Formula	System	Theory	Remark	Shortest bond length Rh-Rh [Å]	Longest bond length Rh-Rh [Å]	Bond length Rh-S (to the adsorbate) [Å]
bare Rh(111) surface	surface Rh atom (bonded to 9 Rh, and to S of the adsorbate; 0.1 Å above the adsorbate-free surface's top heavy atom; one of 2 alike) beside intact adsorbed EtSH, adsorbed at an areal density of 1.01/nm²	r²SCAN+rVV10	at best metastable, as a reacted form is lower	2.65	2.76	2.24